Computed values

r²SCAN predicts that ordered Ge-for-Si substitution (1 per 16 Si sites) in Si (space group Fd-3m, No. 227) (neutral Si15Ge cell of symmetry F-43m) (remark: good to about 1 Å³) has a volume difference from the pure host crystal per germanium atom of 2.3 Å³.